## amorphous InGaZnO4, O atom (bonded to 1 In, 1 Ga and 2 Zn; 2.72 Å from the defect) at an O vacancy (charge 0; the missing O was bonded to 1 In and 3 Zn; nearest metals In at 1.6 Å, Zn at 1.8 Å, Zn at 2.2 Å, Zn at 2.6 Å and In at 3.2 Å)
r²SCAN results
remark: not checked against measurements; a learned potential made the glass; with the core hole its sign may differ
initial-state O 1s core-level binding energy shift relative to the O average in the defect-free film: 0.05 eV
initial-state O 1s core-level shift (CLS) from the same atom's binding energy in the pristine structure: 0.11 eV